Calculated properties

We ran transition-state theory on optB88-vdW//r²SCAN+rVV10 on H2O adsorbed on a full inhibitor layer of isopropanol (bound by iPrOH → C3H7O* + ½ H2; 3.4 per nm²) on clean (111) facet of Cu (at a gas pressure of 10 Pa, in a 1.48 nm² simulation cell) (remark: r2SCAN+rVV10 missed its lab check on layers' densities and losses) and found that its log₁₀ of the equilibrium fractional surface coverage of the undissociated molecule at 250 °C, reactions excluded is -6.9.

We ran transition-state theory on optB88-vdW//r²SCAN+rVV10 on RuO4 adsorbed on α-cristobalite SiO2(101) with 4.9 Si-H per nm² (1.63 nm² cell, gas at 10 Pa) (remark: not checked against measurements; a lower, reacted state exists) and found that its log₁₀ of the equilibrium fractional surface coverage of the undissociated molecule at 250 °C, reactions excluded is -8.3.